{"compound": "gaseous CBr3I⁺", "system": "doublet, rearranged, cation of: tribromoiodomethane", "method": "ωB97X-D3(BJ)", "remark": "the ion is at best metastable", "shortest C-Br distance [Å]": 1.880, "C-I distance [Å]": 2.144}